{"compound": "bimolecular gas-phase abstraction step O + Si(OCH3)4 → Si(OCH2)(OCH3)3 + OH", "method": "ωB97X-D3(BJ)", "length of the reacting C–H bond in the first reactant [angstrom]": 1.10, "first-reactant Mayer bond order for the C–H bond that undergoes reaction": 0.97, "Hirshfeld charge of the reaction-site C atom in the first reactant [e]": -0.02}
{"compound": "Rh(Me-amd)(CO)2(g) + Br(g) → Rh(CH3NC(CH2)NCH3)(CO)2(g) + HBr(g)", "system": "Me-amd: N,N'-dimethylacetamidinate", "method": "ωB97X-D3(BJ)", "length of the reacting C–H bond in the first reactant [angstrom]": 1.10, "first-reactant Mayer bond order for the C–H bond that undergoes reaction": 0.94, "first reactant's Hirshfeld charge on rhodium [e]": 0.22, "Hirshfeld charge of the reaction-site C atom in the first reactant [e]": -0.10}
{"compound": "reactant complex of the gas-phase abstraction Pt(CH3)2(cod) + F → Pt(CH2)(CH3)(cod) + HF", "system": "doublet; cod: 1,5-cyclooctadiene", "method": "ωB97X-D3(BJ)", "C-H bond length (bond that breaks during the reaction) [angstrom]": 1.10, "Mayer bond order of the C–H bond broken in the reaction": 0.95, "F–H distance (bond formed in the reaction) [angstrom]": 2.52, "Mayer bond order of the new F–H bond made by the reaction": 0.00}
{"compound": "gas-phase abstraction V(N(CH3)2)4 + CH3 → V(CH3NCH2)(N(CH3)2)3 + CH4", "method": "ωB97X-D3(BJ)", "length of the reacting C–H bond in the first reactant [angstrom]": 1.10, "first-reactant Mayer bond order for the C–H bond that undergoes reaction": 0.94, "first reactant's Hirshfeld charge on vanadium [e]": 0.43, "Hirshfeld charge of the reaction-site C atom in the first reactant [e]": -0.07}
{"compound": "pre-reaction complex of the gas-phase abstraction Al(N(CH3)2)3 + Cl → Al(CH3NCH2)(N(CH3)2)2 + HCl", "system": "spin multiplicity 2", "method": "ωB97X-D3(BJ)", "C-H bond length (bond that breaks during the reaction) [angstrom]": 1.10, "Mayer bond order of the C–H bond broken in the reaction": 0.94, "Cl–H distance (bond formed in the reaction) [angstrom]": 2.84, "Mayer bond order of the new Cl–H bond made by the reaction": 0.00}
{"compound": "gas-phase oxidative addition Rh(hfac)(CO)2 + CH4 → RhH(hfac)(CH3)(CO)2", "system": "hfac: hexafluoroacetylacetonate", "method": "ωB97X-D3(BJ)", "internuclear distance R(C-H) of the ruptured bond in the reaction product [angstrom]": 2.47, "Mayer bond order between the formerly bonded C and H atoms in the product": 0.04, "Rh-C distance in the product (new bond) [angstrom]": 2.06, "Mayer bond order (MBO) of the newly formed Rh–C bond in the product": 0.94, "Rh-H distance in the product (new bond) [angstrom]": 1.53, "Mayer bond order (MBO) of the newly formed Rh–H bond in the product": 0.90}
{"compound": "transition state of the gas-phase abstraction Ni(Me-amd)2 + OH → Ni(CH3NC(CH2)NCH3)(Me-amd) + H2O", "system": "doublet path; Me-amd: N,N'-dimethylacetamidinate", "method": "ωB97X-D3(BJ)", "bond-breaking C···H distance [angstrom]": 1.46, "MBO(C–H) for the breaking bond": 0.51, "incipient O–H bond distance [angstrom]": 1.24, "Mayer bond order of the incipient O···H bond": 0.46}
{"compound": "homogeneous gas reaction Si(CH3)4 + NH2 → Si(CH2)(CH3)3 + NH3 (abstraction route)", "method": "ωB97X-D3(BJ)", "length of the reacting C–H bond in the first reactant [angstrom]": 1.10, "first-reactant Mayer bond order for the C–H bond that undergoes reaction": 0.93, "Hirshfeld charge of the reaction-site C atom in the first reactant [e]": -0.24}
{"compound": "reactant complex of the gas-phase abstraction Ru(cod)(CO)3 + Cl → Ru(cyclo[CH2CH2CHCHCH2CHCHCH])(CO)3 + HCl", "system": "doublet; cod: 1,5-cyclooctadiene", "method": "ωB97X-D3(BJ)", "C-H bond length (bond that breaks during the reaction) [angstrom]": 1.10, "Mayer bond order of the C–H bond broken in the reaction": 0.92, "Cl–H distance (bond formed in the reaction) [angstrom]": 2.60, "Mayer bond order of the new Cl–H bond made by the reaction": 0.02}